[HSE06+D3(BJ)] PtSSe (R-3m), R-3m order with 38% unlike pairs (remark: doubtful: it includes the strain energy of another functional's geometry): energy measured from that of the R-3m ordering with an unlike-pair fraction of 25% = 5.372 meV per atom
[PBEsol] rhombohedral K₂NaYCl₆ (R-3), +3% biaxial strain in the (0001) plane: E_onset (α = 10 μm⁻¹) = 5.341 eV, reflectance at 589 nm = 7.639 %, real part of the complex refractive index at 589 nm = 1.764, k (589 nm) = 0.000, real part of the complex refractive index at 193 nm = 1.562, k (193 nm) = 0.388